First-principles data

compound & system & method & result \\
\hline
SiGe model cluster SiHF₂-GeH₃ at the first transition state of its silicon–germanium bond cleavage by HF in aqueous medium & 3 further explicit waters, etchant at 1 mol/L, associative path; at this point: Si-F forms and H transfer & B3LYP-D4/C-PCM & distance between the central Si and the leaving Ge 2.382 Å; unsigned wavenumber of the imaginary mode 133 1/cm; r(Si–F, forming) 2.431 Å; angle θ between the incipient bond and the bond to the leaving group (LG) 79 degrees \\
the first transition state in the aqueous oxidation of the Si-Ge bond of Si(GeH3)2F-GeH3 (a cluster model of SiGe) by peracetic acid & 3 further explicit waters, etchant at 1 mol/L, multistep oxidation; at this point: Si-O forms and H transfer & B3LYP-D4/C-PCM & distance between the central Si and the leaving Ge 2.397 Å; unsigned wavenumber of the imaginary mode 84 1/cm; r(Si–O, forming) 2.102 Å; angle θ between the incipient bond and the bond to the leaving group (LG) 89 degrees \\